First-principles data

Within RPBE, rhombohedral ordered Cd₀.₅Zn₀.₅Se(112̄0) (space group R3m, rhombohedral) (16.8 Å slab) is found to have a conduction band minimum below the vacuum level of 4.29 eV.

Within r2SCAN, trigonal ordered Cd₀.₅Zn₀.₅Te(112̄0) (space group P3m1, trigonal) (4.4 Å slab) is found to have a conduction band minimum below the vacuum level of 2.98 eV.

cubic Na₃SbS₄(001) (7.1 Å slab) was studied in r2SCAN, where its IP equals 6.69 eV.

A sheet of GeBi2Te4 was studied in LDA, where its IP equals 5.37 eV.

Nb2Br7Cl (space group Cm) was studied in vdW-DF-cx, where its atomic volume equals 26.7 Å³/atom.

triclinic GaBAl₁₀N₁₂ (space group P1, triclinic) was studied in PET-MAD-S 1.6+D3(BJ) (machine-learned potential), where its formation energy from the elements equals -1.51 eV/atom.

Within PBEsol, rhombohedral ordered Cd₀.₄Zn₀.₆S(112̄0) (space group R3m, rhombohedral) (5.9 Å slab) is found to have a mean nearest-neighbour distance of 2.312 Å, a height difference between the highest and lowest nuclei in the film of 4.391 Å and a minimum atomic pair distance r_min of 2.246 Å.

When bulk C (diamond, Fd-3m) is measured, the band gap is 5.5 eV (300 K). Within r2SCAN+D4, cubic C(111) (space group Fd3̄m, cubic) (8.2 Å film with H-terminated surfaces) is found to have a calculated bandgap of 3.23 eV.